r2SCAN predicts that Cu2GdLiF8 (I222, no. 23) has a hole eff. mass (b direction) of 12 mₑ and an effective hole mass parallel to a of 20 mₑ.

r2SCAN+rVV10 gives InYSe3 (R3m, no. 160) an effective hole mass parallel to the ab plane of 0.72 mₑ and an effective mass of holes in the c direction of 12 mₑ.